Within HSEsol, Ca4Zr3V8TcO32 (Fmm2) is found to have a formation energy per atom of -2.81 eV atom⁻¹.
A (114)-oriented surface of ordered MgTe0.75Se0.25 (No. 115) was studied in the study of adsorption in HSE06+D4 (starting from r2SCAN+rVV10's structures), where its CO adsorption energy (HSE06+D4) equals -0.55 eV.
Within r2SCAN, USbSe4 (No. 12) is found to have a mass density of 6.03 g/cc, an energy above the convex hull of competing phases of 36 meV atom⁻¹ and a crystal binding energy relative to isolated atoms of 3.91 eV atom⁻¹.
A (113)-oriented surface of Pd4Ge (No. 2) was studied in r2SCAN, where its E_surf equals 1.41 J m⁻².
The (001) surface of Zn16GeSi7O32 (Cm) was studied in r2SCAN, where its E_surf equals 0.98 J m⁻².
Pd4Mg3Si (No. 123) was studied in r2SCAN+rVV10, where its cell volume per atom equals 15.1 A^3/atom.
Within r2SCAN, a neutral missing O atom (v_O) in Ca3Si2O6(OH)2·2H2O (No. 9) is found to have a net moment change per monovacancy (ΔM_vac) of 0.00 Bohr magnetons.
Within the study of adsorption in the RPA (on RPBE's orbitals and structures), a (131)-oriented surface of Ga3ZnTi2 (No. 65) is found to have a RPA site-preference energy of CO (top minus best other site) of 0.35 eV.
Within r2SCAN+rVV10, a (101)-oriented surface of V5B6 (No. 65) is found to have an E_surf of 3.69 J m⁻².
TaYN2 (No. 62) was studied in r2SCAN, where its total magnetic moment per atom equals 0.00 μB/atom.
Rb2SHBr (No. 11) was studied in r2SCAN+rVV10, where its formation energy per atom equals -1.34 eV atom⁻¹.
Within PBEsol, a (111)-oriented surface of Ga2CuBa3 (No. 15) is found to have a work function φ of 1.95 eV.
Within r2SCAN, NiLa2O4 (No. 64) is found to have a mass density of 7.02 g/cc, an energy above the convex hull of competing phases of -5 meV atom⁻¹ and a crystal binding energy relative to isolated atoms of 6.38 eV atom⁻¹. When NiLa2O4 (Fmmm) is measured, the density is 7.02 g/cm³ (powder, 298 K, from literature cell parameters, X-ray density).
Within r2SCAN+rVV10, a (001)-oriented surface of Re2ScO6 (No. 14) is found to have a work function φ of 4.37 eV.
A (103)-oriented surface of Pd13B2 (No. 2) was studied in RPBE (remark: on (103)), where its activation barrier E_a for dissociating gaseous O2 on the surface, calculated with the RPBE functional equals 0.00 eV.
A (010)-oriented surface of Ga4NiTm (No. 63) was studied in r2SCAN, where its adsorption energy of intact H2S (r²SCAN) equals -0.85 eV.
Within r2SCAN, V7NbZn16Bi8O48 (No. 1) is found to have a total magnetic moment per atom of 0.00 μB/atom.
Within r2SCAN+rVV10, MgCu2SiS4 (No. 31) is found to have a mass density of 3.47 g/cc, an energy above the convex hull of competing phases of 8 meV atom⁻¹ and a crystal binding energy relative to isolated atoms of 4.24 eV atom⁻¹. In the lab, it shows a density of 3.392 g/cm³ (orthorhombic, from X-ray cell).
Within r2SCAN+DMFT at 600 K, monoclinic cupric oxide (No. 15) (double counting: following, kelvin: 600) is found to have a magnetic-ion contribution to the states at the poorer edge of the DMFT gap (0 if there is no gap or a wide band sets it) of 57 %.
HoAgTeS (P3m1) was studied in r2SCAN+rVV10 (remark: 4f moments left out), where its total magnetic moment per atom equals 0.00 μB/atom.
A (411)-oriented surface of Cu9CaSi2 (No. 141) was studied in r2SCAN, where its E_surf equals 1.52 J m⁻².
Within r2SCAN, the (110) surface of Cu4Ag3 (I4/mmm) is found to have a work function φ of 4.41 eV.
Within r2SCAN, a (110)-oriented surface of Be2AgTi2 (No. 127) is found to have a work function φ of 3.84 eV.
A substitutional Mg impurity at the Ti site (Mg_Ti) in Ruddlesden–Popper Ti2Sr3O7 (No. 139) was studied in the study of a defect (r2SCAN, against HSE06's band edges, with one trapped carrier's self-interaction removed), where its defect formation energy E_f (E_F at midgap, most favorable chemical potentials) equals 0.25 eV.
Within r2SCAN, CaB4S7 (Pmn21) is found to have a K_0 of 59 GPa.
Within r2SCAN+rVV10, HgAg2SiSeS3 (No. 7) is found to have a formation energy per atom of -0.38 eV atom⁻¹.
Within r2SCAN, a (110)-oriented surface of InMg2CuSe4 (No. 121) is found to have an E_surf of 0.47 J m⁻².
Within r2SCAN, the (001) surface of Zn2SnS4 (I-4) is found to have an E_surf of 0.56 J m⁻².
Within r2SCAN, the (001) surface of CaRu2Ge2 (I4/mmm) is found to have a ΔE_H* (r2SCAN) of -0.17 eV.
Cu2GaAlTe4 (I-4) was studied in DD-r2SCANH with spin-orbit coupling, where its minimum direct energy gap less the fundamental gap with the dielectric-dependent hybrid DD-r²SCANH equals 0.15 eV.
Within r2SCAN, HfMnSi (Pnma) is found to have a lowest energy change on exchanging the positions of two dissimilar atoms of 2.81 eV.
Within r2SCAN+rVV10, MnGaF5 (C2/c) is found to have a mass density of 4.16 g/cc, an energy above the convex hull of competing phases of 18 meV atom⁻¹ and a crystal binding energy relative to isolated atoms of 4.47 eV atom⁻¹. When MnGaF5 (α, MnCrF5 type, Cmmm) is measured, the density is 4.09 g/cm³ (297 K).